Computed values

When the neutral point defect Vac_Mo in VWMoRu (space group F-43m, No. 216) (32 atoms per supercell) is calculated with r2SCAN, the average outward breathing displacement of the defect's nearest neighbours is -0.046 angstrom and the max. displacement of host atoms is 0.071 angstrom.

When the point defect Pd_In in h-YInO3 (1 out of 6) is calculated with r2SCAN+D3(BJ)-ATM, the substitution energy E_sub is 4.37 eV.

We ran GAM on Mg3HfNi4 (space group P4/mmm, No. 123) and found that its average DOS within approximately ±0.2 eV of the Fermi level is 0.682 states/eV per atom.

We ran HISS on the (1 1 0) facet of IrNiCuAl (space group F-43m, No. 216) (4.1 Å slab) (remark: doubtful: it includes the strain energy of another functional's geometry) and found that its γ_surf is 2.18 J m-2.

We ran HSE06 on InBiSe2 (space group Cm, No. 8) and found that its volume is 30.3 Å³ per atom.

When the (1 0 0) facet of NaPdTl2F6 (space group I4/mmm, No. 139) (5.9 Å slab) is calculated with r2SCAN+SOC, the average DOS within approximately ±0.2 eV of the Fermi level is 0.518 states/eV per atom.

We ran PET-MAD-S 1.6+D3(BJ) (machine-learned potential) on Ag2In2Te3Se (space group C2) and found that its formation energy per atom is -0.38 eV/atom.

We ran r2SCAN+SOC on the neutral point defect V_Ba in BaPd2PSb (space group I4/mmm, No. 139) (30-atom supercell, referenced to the pure elements) (remark: doubtful: it includes the strain energy of another functional's geometry) and found that its E_f is 4.46 eV.

When Se8TeO3 (space group C2) is calculated with rev-vdW-DF2, the formation energy per atom is -0.10 eV/atom.

We ran PBEsol on the point defect W_Mo (8-fold site) in a sheet of MoSTe (1 out of 12) and found that its EA is 3.94 eV.

We ran rVV10 on Sn2ZnO3 (space group Pmmn, No. 59) and found that its directionally averaged hole effective mass (harmonic mean) is 0.662 m_e, its G_Hill is 15.84 GPa, its Hill-averaged Young's modulus is 40.14 GPa and its Poisson's ratio (Voigt–Reuss–Hill average) is 0.267.

We ran r2SCAN+SOC on the (11-20) facet of Ti4SnBiN2 (space group P-6m2, No. 187) (8.0 Å slab) and found that its average DOS within approximately ±0.2 eV of the Fermi level is 0.594 states/eV per atom.

We ran HSE06 on the point defect Bi_As (next to 1 Al, 1 Ga and 2 In) in InGaAlAs3 (space group C2, No. 5) (1 out of 18) and found that its substitution energy E_sub is 1.27 eV.

When the point defect Hg_Ag in YAgS2 (space group P2/m, No. 10) (1 out of 8) is calculated with MACE-MPA-0 (machine-learned potential), the substitution energy E_sub is 0.64 eV.

We ran HISS on the (11-20) facet of RuCo2Ni2Al5 (space group Cm, No. 8) (6.1 Å slab) and found that its average DOS within approximately ±0.2 eV of the Fermi level is 0.254 states/eV per atom, its degree of spin polarisation around E_F is 0.60 % and its largest local magnetic moment (spin contribution) is 1.758 μ_B.

We ran TASK on the point defect S_Br (site 2 of 3) in a sheet of AuAlClBr3 (1 out of 18) (remark: doubtful) and found that its EA is 6.18 eV.

We ran PBEsol on the (10-10) facet of Ba2SrAu6 (space group P6/mmm, No. 191) (7.1 Å slab) and found that its average DOS within approximately ±0.2 eV of the Fermi level is 0.287 states/eV per atom.

We ran LDA on a neutral Se vacancy (site 3 of 3) in Hf2Zr2S5Se3 (space group Pm) (24-atom cell) (remark: doubtful: the moment doesn't fit the electron count, so bands are partly filled on this k-mesh) and found that its net spin magnetisation per cell is 1.432 μ_B and its largest local magnetic moment (spin contribution) is 0.393 μ_B.

When Ag substituting for Rh (site 1 of 2) in NbRh (space group Pmma) (1 in 12) is calculated with HSE06, the substitution energy E_sub is 2.14 eV.

We ran HSE06 on Sn substituting for Ge in HfGe2SiO8 (space group C2/m) (1 in 4) and found that its calculated widest DOS gap near the Fermi level E_F is 4.261 eV and its calculated E_gap (HOMO-LUMO) is 4.261 eV.

When MoNi2Si3 (space group Pmc21, No. 26) is calculated with optPBE-vdW, the calculated bandgap energy is 0.00 eV.

When the point defect Ag_Pt (next to 12 Pt) in MgPt7 (space group Fm-3m, No. 225) (1 out of 28) is calculated with HSE06, the substitution energy E_sub is 0.51 eV.

We ran PBEsol on Ba2CaRuO6 (space group Fm-3m, No. 225) (remark: not the ground state) and found that its calculated bandgap energy is 0.00 eV.

We ran r2SCAN on the (1 1 0) facet of Ni2AgSi (space group P4/mmm, No. 123) (3.9 Å slab) and found that its E_vac − E_F is 4.61 eV.

When the (1 0 0) facet of YZrAs (space group P4/nmm, No. 129) (8.1 Å slab) is calculated with r2SCAN, the average distance from each atom to its closest neighbor is 2.882 angstrom, the slab thickness between the outermost nuclei is 6.387 angstrom and the minimum interatomic distance is 2.834 angstrom.

When the (11-20) facet of BaLa2Co (space group P-3m1, No. 164) (6.1 Å slab) is calculated with r2SCAN, the average distance from each atom to its closest neighbor is 2.849 angstrom, the slab thickness between the outermost nuclei is 4.446 angstrom and the minimum interatomic distance is 2.351 angstrom.

When the (0 1 0) facet of Ge3Se2Te (space group P21/m, No. 11) (8.1 Å slab) is calculated with PBEsol, the γ_surf is 0.28 J m-2.

We ran HISS+SOC on the (1 1 0) facet of Ta3Cr (space group P4/mmm, No. 123) (6.7 Å slab) and found that its E_vac − E_F is 4.89 eV.

When the (110) surface of PdNiSb (space group F-43m) (10.4 Å film) is calculated with PBEsol, the average DOS within approximately ±0.2 eV of the Fermi level is 0.743 states/eV per atom.

When the neutral point defect V_Mn in MnPdNi2 (space group P4/mmm, No. 123) (32 atoms per supercell) is calculated with PBEsol, the average DOS within approximately ±0.4 eV of the Fermi level is 1.238 states/eV per atom, the degree of spin polarisation around E_F is 1.03 %, the net spin magnetisation per cell is 34.86 μ_B and the largest local magnetic moment (spin contribution) is 3.500 μ_B.

We ran r2SCAN+rVV10 on the neutral point defect V_Sn in La4CoSnBi (space group P21/m, No. 11) (28 atoms per supercell) and found that its average DOS within approximately ±0.4 eV of the Fermi level is 0.703 states/eV per atom.

We ran HSE06 on VCr3 (space group Cmcm, No. 63) and found that its average DOS within approximately ±0.2 eV of the Fermi level is 0.400 states/eV per atom.